First-principles data

Within r2SCAN, SrNi4Ge2 (space group I4/mcm) is found to have a Sr 4d PDOS at EF (states/eV/Sr atom) of 0.29, a Ni 3d PDOS at EF (states/eV/Ni atom) of 0.66, a Ge 4s PDOS at EF (states/eV/Ge atom) of 0.048 and a Ge 4p PDOS at EF (states/eV/Ge atom) of 0.38.
Within r2SCAN, Zn5La6Ge (space group Cmmm) is found to have a La 5d PDOS at EF (states/eV/La atom) of 1.32, a La 4f PDOS at EF (states/eV/La atom) of 0.13, a Zn 3d PDOS at EF (states/eV/Zn atom) of 0.016, a Ge 4s PDOS at EF (states/eV/Ge atom) of 0.032 and a Ge 4p PDOS at EF (states/eV/Ge atom) of 0.47.
AuRhSnSe3 (space group Cmcm) was studied in r2SCAN, where its Au 5d PDOS at EF (states/eV/Au atom) equals 0.21, its Rh 4d PDOS at EF (states/eV/Rh atom) equals 0.52, its Sn 5s PDOS at EF (states/eV/Sn atom) equals 0.15, its Sn 5p PDOS at EF (states/eV/Sn atom) equals 0.18 and its Se 4p PDOS at EF (states/eV/Se atom) equals 0.34.
In9Sc2Sr (space group P4/mmm) was studied in r2SCAN, where its Sr 4d PDOS at EF (states/eV/Sr atom) equals 0.48, its Sc 3d PDOS at EF (states/eV/Sc atom) equals 0.80, its In 5s PDOS at EF (states/eV/In atom) equals 0.12 and its In 5p PDOS at EF (states/eV/In atom) equals 0.29.